DFT results

At the G0W0@r2SCAN level, CsBiInCl6 in F-43m shows a G0W0 band narrowing at the Fermi level (r2SCAN starting point) of -6 %, a r2SCAN+G0W0 occupied QP bandwidth of 0.88 eV and a G0W0 quasiparticle weight at the Fermi level (r2SCAN starting point) of 0.64.
According to r2SCAN, from the optical spectrum, triclinic NbTeS4 in P-1 (wavelength: 633, thickness: 10) has a Drude plasma energy ħω_p of 3.36 eV.
According to DFT (r2SCAN), cubic CsRbIn2O3 (cesium rubidium indium oxide) in P2_13 has a shear modulus of elasticity of 23 GPa and an elastic modulus (E) of 60 GPa.
According to DFT (r2SCAN), BaTlP in Pnma has a bulk elastic modulus of 37 GPa.
At the r2SCAN+rVV10 level, Be5Te4Se in I-4 shows a calculated density of 4.96 g/cm3, a ΔE vs. competing phases of 17 meV/atom and an E_coh per atom of 3.76 eV atom⁻¹.
At the r2SCAN+rVV10 level, a (20-25)-oriented surface of rhombohedral RbPbAt3 in R3c shows a surface energy σ of 0.2 J/m².
At the DFT (r2SCAN) level, tetragonal Mg2SnGeP4 in I-4 shows a phononic thermal conductivity κph parallel to the crystallographic a axis at room temperature from the BTE at the r2SCAN level of 17.74 W m⁻¹ K⁻¹, a κL along b at room temperature (r2SCAN, phonon BTE) of 17.74 W m⁻¹ K⁻¹, a phonon thermal conductivity along the c axis at room temperature from r2SCAN Boltzmann transport calculations of 19.37 W m⁻¹ K⁻¹, a MFP below which phonons contribute 50% of κ_lat at room temperature (r²SCAN, BTE) of 214.0 nm, a lattice contribution to the thermal conductivity at room temperature (directional average, single isotope per element, r2SCAN + BTE) of 19.32 W m⁻¹ K⁻¹ and a τ_4ph⁻¹/τ_tot⁻¹ for heat-carrying modes (r2SCAN-BTE, T = 300 K) of 6.3 %.
According to HSE06, on the structure from r2SCAN+U, rhombohedral SrBiFeTiO6 in R3 has an electronic contribution to the dielectric constant of 5.36.